Calculated properties

formula	symmetry	case	method	remark	result
Fe3PtPdNi11	Pmm2	-	r²SCAN+rVV10	-	DOS within ~0.4 eV of EF 0.786 states/eV per atom; DOS spin polarization near EF -64.93 %; maximum site-projected spin moment 3.268 μ_B
Sc8CN3S3	R-3m, No. 166	neutral Va_{N}, 30-atom simulation cell	hybrid DFT (HSE06)	-	DOS within ~0.4 eV of EF 0.316 states/eV per atom
Ti5Al2C3	R-3m, No. 166	-	r²SCAN+rVV10	-	DOS within ~0.4 eV of EF 0.325 states/eV per atom
Zr2NiZn3	P63/mmc, No. 194	W_{Zr}, site fraction 1/12	AM05	-	DOS within ~0.4 eV of EF 0.912 states/eV per atom
Ti2Pd3Te8Se2	P3m1, No. 156	Zr_{Ti} (next to 3 Se and 3 Te), site fraction 1/6	r²SCAN+SOC	-	DOS within ~0.4 eV of EF 0.545 states/eV per atom
NbPd6Zn	P4/mmm	neutral Pd vacancy (next to 2 Nb, 8 Pd and 2 Zn), 32-atom cell	DFT-PBEsol	-	DOS within ~0.4 eV of EF 0.487 states/eV per atom
CaRuBN	P4/nmm, No. 129	-	r²SCAN+rVV10	-	DOS within ~0.4 eV of EF 0.472 states/eV per atom
Sc3GaN	Pm-3m, No. 221	-	r²SCAN+SOC	-	DOS within ~0.4 eV of EF 0.424 states/eV per atom
Sr5Ga2	C2/c, No. 15	-	DFT (r2SCAN)	-	DOS within ~0.4 eV of EF 0.957 states/eV per atom
Ca5Bi3O12	P-62m, No. 189	neutral Va_{O} (5-fold site), 40-atom simulation cell	WC	-	DOS within ~0.4 eV of EF 0.079 states/eV per atom
Al	I4/mmm, No. 139	-	r²SCAN+SOC	-	DOS within ~0.4 eV of EF 0.353 states/eV per atom
MgY2In9	P4/mmm, No. 123	-	WC	-	DOS within ~0.4 eV of EF 0.452 states/eV per atom
CoNiCu3	Imm2, No. 44	-	r²SCAN+rVV10	-	DOS within ~0.4 eV of EF 0.567 states/eV per atom; DOS spin polarization near EF -46.81 %; maximum site-projected spin moment 1.997 μ_B
FeCoNi	Imm2, No. 44	-	DFT-PBEsol	-	DOS within ~0.4 eV of EF 1.181 states/eV per atom; DOS spin polarization near EF -47.84 %; maximum site-projected spin moment 2.523 μ_B
Mo3Rh5	Amm2, No. 38	W_{Mo} (site 3 of 3), site fraction 1/12	DFT-PBEsol	-	DOS within ~0.4 eV of EF 0.779 states/eV per atom
TaMo3S7Se	P3m1	Br substituting for S (site 3 of 7), 1 in 28	optB86b-vdW	-	DOS within ~0.4 eV of EF 0.140 states/eV per atom
Mg2TiPd9	P4/mmm, No. 123	neutral Pd_{Mg}, 48-atom simulation cell	DFT-PBEsol	-	DOS within ~0.4 eV of EF 0.844 states/eV per atom
HfOsP	P31m, No. 157	As_{P} (next to 6 Hf and 3 Os), site fraction 1/9	DFT (r2SCAN)	-	DOS within ~0.4 eV of EF 0.420 states/eV per atom
Au7CuIn2Sb2	Fmmm, No. 69	Ag_{Au} (6-fold site), site fraction 1/14	optPBE-vdW	-	DOS within ~0.4 eV of EF 0.428 states/eV per atom
LaYBiTe	R3m, No. 160	-	rMS-RPBEl	-	DOS within ~0.4 eV of EF 0.461 states/eV per atom
Pd7Ni5	C2/m, No. 12	-	DFT (r2SCAN)	-	DOS within ~0.4 eV of EF 0.872 states/eV per atom; DOS spin polarization near EF -64.13 %; maximum site-projected spin moment 1.075 μ_B
ordered YTe0.5Se0.5	P63/mmc, No. 194	neutral Te_{Se}, 32-atom simulation cell	DFT (LDA)	-	DOS within ~0.4 eV of EF 0.376 states/eV per atom
TiTaCr4	F-43m, No. 216	Hf_{Ti}, site fraction 1/4	AM05	-	DOS within ~0.4 eV of EF 0.798 states/eV per atom
Hf3Ir2Au3	P-62m	neutral Hf-on-Ir antisite, 24-atom cell	DFT-PBEsol	doubtful	DOS within ~0.4 eV of EF 0.594 states/eV per atom